| formula | case | functional | remark | luminescence band width at room temperature for capture of an electron by the defect with charge 0 [eV] |
|---|---|---|---|---|
| hexagonal rubidium magnesium trifluoride | Li on the Mg site, 4f (1/3, 2/3, z) with z = 0.65 | r²SCAN with HSE06 band edges | further charges may be stable | 0.98 |